Computed values

gallium zinc oxide (amorphous, 5 Ga per 1 Zn), Ga atom (bonded to 4 O at 1.81 to 1.90 Å), quenched structure 4, no defects by HSE06 on r2SCAN geometries (remark: such values missed their lab check; a learned potential made the glass) → gallium-71 quadrupolar coupling C_Q -19.9 MHz